Calculated properties

r2SCAN with HSE06 band edges predicts that Ce on Al's site in YAl3N4 (space group Cm) (an ordered alloy, on the 2a site with 4 N neighbours at a mean 1.96 Å, with the pure elements as reservoirs) (remark: not converged with the cell's size; not checked against measurements) has a defect formation energy at mid-gap of 0.42 eV and a lowest-formation-energy charge state at midgap of 1 e.